MgSiF6 (space group R-3, rhombohedral) | SevenNet-0 (machine-learned potential) | stiffness matrix element C44: 44.90 GPa | Poisson's ratio (Voigt–Reuss–Hill average): 0.126 | polycrystalline longitudinal elastic wave velocity v_l: 5.546 km/s | shear sound speed (polycrystalline): 3.629 km/s | θ_D from the mean sound velocity: 518.1 K
GaAl2B2Sb5 (space group R3m) | PET-OMat-S (machine-learned potential) | stiffness matrix element C44: 30.12 GPa | Poisson's ratio (Voigt–Reuss–Hill average): 0.259 | estimated Vickers hardness (empirical correlation): 5.044 GPa | polycrystalline longitudinal elastic wave velocity v_l: 4.552 km/s | shear sound speed (polycrystalline): 2.596 km/s | θ_D from the mean sound velocity: 292.7 K
IrWTa2 (space group Fm-3m, cubic) | DFT (PBEsol) | stiffness matrix element C44: 126.1 GPa | Poisson's ratio (Voigt–Reuss–Hill average): 0.319 | polycrystalline longitudinal elastic wave velocity v_l: 4.782 km/s | shear sound speed (polycrystalline): 2.467 km/s | θ_D from the mean sound velocity: 325.4 K
Pb5SSe3Te (space group R3m, rhombohedral) | SevenNet-l3i5 (machine-learned potential) | stiffness matrix element C44: 32.78 GPa | Poisson's ratio (Voigt–Reuss–Hill average): 0.293 | polycrystalline longitudinal elastic wave velocity v_l: 3.065 km/s | shear sound speed (polycrystalline): 1.659 km/s | θ_D from the mean sound velocity: 176.5 K
Al2CaS4 (space group I422, tetragonal) | PET-OMAD-S (machine-learned potential) | stiffness matrix element C44: 24.86 GPa | Poisson's ratio (Voigt–Reuss–Hill average): 0.253 | polycrystalline longitudinal elastic wave velocity v_l: 5.472 km/s | shear sound speed (polycrystalline): 3.145 km/s | θ_D from the mean sound velocity: 376.0 K
In2GaNSb2 (space group P3m1) | DFT (PBEsol) | stiffness matrix element C44: 20.33 GPa | Poisson's ratio (Voigt–Reuss–Hill average): 0.325 | polycrystalline longitudinal elastic wave velocity v_l: 3.765 km/s | shear sound speed (polycrystalline): 1.919 km/s | θ_D from the mean sound velocity: 217.3 K
Co4WMoHf6 (space group I4/mmm, tetragonal) | PET-OMat-S (machine-learned potential) | stiffness matrix element C44: 55.49 GPa | Poisson's ratio (Voigt–Reuss–Hill average): 0.338 | polycrystalline longitudinal elastic wave velocity v_l: 4.217 km/s | shear sound speed (polycrystalline): 2.089 km/s | θ_D from the mean sound velocity: 273.6 K
ScZrSnC (space group P-3m1) | PET-OMat-S (machine-learned potential) | stiffness matrix element C44: 62.77 GPa | Poisson's ratio (Voigt–Reuss–Hill average): 0.230 | polycrystalline longitudinal elastic wave velocity v_l: 5.639 km/s | shear sound speed (polycrystalline): 3.338 km/s | θ_D from the mean sound velocity: 417.8 K
AlMo4 (space group I4/m, tetragonal) | PET-OMat-S (machine-learned potential) | stiffness matrix element C44: 110.0 GPa | Poisson's ratio (Voigt–Reuss–Hill average): 0.308 | polycrystalline longitudinal elastic wave velocity v_l: 6.249 km/s | shear sound speed (polycrystalline): 3.289 km/s | θ_D from the mean sound velocity: 438.4 K
Cs4SSe (space group R-3m) | PET-OMAD-S+D3(BJ) (machine-learned potential) | stiffness matrix element C44: 4.44 GPa | Poisson's ratio (Voigt–Reuss–Hill average): 0.399 | polycrystalline longitudinal elastic wave velocity v_l: 2.185 km/s | shear sound speed (polycrystalline): 0.896 km/s | θ_D from the mean sound velocity: 86.63 K
RhMoTa2 (space group P4/mmm, tetragonal) | PET-OMat-S (machine-learned potential) | stiffness matrix element C44: 75.74 GPa | Poisson's ratio (Voigt–Reuss–Hill average): 0.341 | polycrystalline longitudinal elastic wave velocity v_l: 4.839 km/s | shear sound speed (polycrystalline): 2.378 km/s | θ_D from the mean sound velocity: 312.1 K
CuNi2Ta (space group I4/mmm, tetragonal) | MACE-MPA-0 (machine-learned potential) | stiffness matrix element C44: 130.4 GPa | Poisson's ratio (Voigt–Reuss–Hill average): 0.306 | polycrystalline longitudinal elastic wave velocity v_l: 5.231 km/s | shear sound speed (polycrystalline): 2.764 km/s | θ_D from the mean sound velocity: 393.0 K
Cd3Hg2Se2Te3 (space group R3m) | Stillinger-Weber (force field) | stiffness matrix element C44: 17.95 GPa | Poisson's ratio (Voigt–Reuss–Hill average): 0.311 | polycrystalline longitudinal elastic wave velocity v_l: 3.279 km/s | shear sound speed (polycrystalline): 1.717 km/s | θ_D from the mean sound velocity: 181.3 K
La2AuCuGe2 (space group P-6m2) | PET-OMat-S (machine-learned potential) | stiffness matrix element C44: 36.44 GPa | Poisson's ratio (Voigt–Reuss–Hill average): 0.287 | polycrystalline longitudinal elastic wave velocity v_l: 3.914 km/s | shear sound speed (polycrystalline): 2.141 km/s | θ_D from the mean sound velocity: 249.2 K
CsRbTeSe (space group P3m1) | PET-OMAD-S (machine-learned potential) | stiffness matrix element C44: 7.26 GPa | Poisson's ratio (Voigt–Reuss–Hill average): 0.275 | polycrystalline longitudinal elastic wave velocity v_l: 2.358 km/s | shear sound speed (polycrystalline): 1.314 km/s | θ_D from the mean sound velocity: 124.3 K
Zn2MgO3 (space group P3m1, trigonal) | PET-OMAD-S (machine-learned potential) | stiffness matrix element C44: 35.06 GPa | Poisson's ratio (Voigt–Reuss–Hill average): 0.359 | polycrystalline longitudinal elastic wave velocity v_l: 6.312 km/s | shear sound speed (polycrystalline): 2.957 km/s | θ_D from the mean sound velocity: 434.8 K
BaSrBiI (space group R3m) | PET-OMat-S (machine-learned potential) | stiffness matrix element C44: 10.01 GPa | Poisson's ratio (Voigt–Reuss–Hill average): 0.262 | polycrystalline longitudinal elastic wave velocity v_l: 2.498 km/s | shear sound speed (polycrystalline): 1.419 km/s | θ_D from the mean sound velocity: 131.7 K
Mn3CoMgO8 (space group P63mc, hexagonal) | r2SCAN meta-GGA (remark: not the ground state) | stiffness matrix element C44: 54.53 GPa | frequency of the highest optical mode at Γ in the computed cell: 726.0 cm-1 | max. atomic spin moment m_s: 2.642 μ_B | ΔH_mix relative to Mg2Mn3O8 (P63mc) and Co2Mn3O8 (P63mc): -9.902 meV/atom | Poisson's ratio (Voigt–Reuss–Hill average): 0.301 | polycrystalline longitudinal elastic wave velocity v_l: 7.544 km/s
Ge7S3Se4 (space group R3m, rhombohedral) | PET-OMAD-S (machine-learned potential) | stiffness matrix element C44: 42.99 GPa | Poisson's ratio (Voigt–Reuss–Hill average): 0.253 | polycrystalline longitudinal elastic wave velocity v_l: 3.981 km/s | shear sound speed (polycrystalline): 2.289 km/s | θ_D from the mean sound velocity: 274.6 K
AlZnY2 (space group P4/mmm, tetragonal) | PET-OMAD-S (machine-learned potential) | stiffness matrix element C44: 54.66 GPa | Poisson's ratio (Voigt–Reuss–Hill average): 0.259 | polycrystalline longitudinal elastic wave velocity v_l: 4.587 km/s | shear sound speed (polycrystalline): 2.617 km/s | θ_D from the mean sound velocity: 307.8 K
GaCu2Rh (space group P4/mmm, tetragonal) | SevenNet-0 (machine-learned potential) | stiffness matrix element C44: 39.89 GPa | Poisson's ratio (Voigt–Reuss–Hill average): 0.407 | polycrystalline longitudinal elastic wave velocity v_l: 4.586 km/s | shear sound speed (polycrystalline): 1.812 km/s | θ_D from the mean sound velocity: 260.0 K
IrHfLiSi (space group F-43m, cubic) | DFT-LDA | stiffness matrix element C44: 117.0 GPa | Poisson's ratio (Voigt–Reuss–Hill average): 0.299 | polycrystalline longitudinal elastic wave velocity v_l: 5.040 km/s | shear sound speed (polycrystalline): 2.700 km/s | θ_D from the mean sound velocity: 371.8 K
W3Ti (space group Fm-3m, cubic) | r2SCAN meta-GGA | stiffness matrix element C44: 85.93 GPa | Poisson's ratio (Voigt–Reuss–Hill average): 0.343 | polycrystalline longitudinal elastic wave velocity v_l: 4.950 km/s | shear sound speed (polycrystalline): 2.421 km/s | θ_D from the mean sound velocity: 322.4 K
Rb2NaRhH6 (space group P-3m1) | HSE06 hybrid DFT | stiffness matrix element C44: 4.11 GPa | frequency of the highest optical mode at Γ in the computed cell: 1845 cm-1 | Poisson's ratio (Voigt–Reuss–Hill average): 0.233 | polycrystalline longitudinal elastic wave velocity v_l: 2.974 km/s | shear sound speed (polycrystalline): 1.755 km/s | θ_D from the mean sound velocity: 220.4 K